Computed values

We ran SCAN on LaCu3Ni2 (Cmmm) (remark: doubtful: it includes the strain energy of another functional's geometry) and found that its excess enthalpy over a mechanical mixture of P6/mmm LaNi5 and P6/mmm LaCu5 is -27.89 meV/atom.